DFT results

free-standing HfO<sub>2</sub> slab (parent phase: tetragonal P42/nmc, orientation: (001), cation layers: 6), indexed on a 3.6 × 3.6 × 5.2 Å cell, with 1 NH3 taken up on each face per 25 Å² cell
functional: one-shot HSE06 on r2SCAN+rVV10 orbitals and geometries
remark: not checked against measurements; the lowest empty level may be a vacuum state; the film left that phase as it relaxed, and what it became depends on the search; sensitive to the arrangement of H; the k-mesh can miss a band edge
electron affinity (mean of both faces): 0.56 eV